With r²SCAN, we obtain for Pt3SeS2 [P42/mmc] a net spin moment of 0.00 μ_B/atom. Calculations on LiMoRuIn [F-43m] with r²SCAN+rVV10 yield a net spin moment of 0.00 μ_B/atom. With r²SCAN+rVV10, we obtain for In2WN4 (indium tungsten nitride) [Fd-3m] a net spin moment of 0.00 μ_B/atom. Calculations on Cd4Se3S [I-42m] with r²SCAN yield a net spin moment of 0.00 μ_B/atom.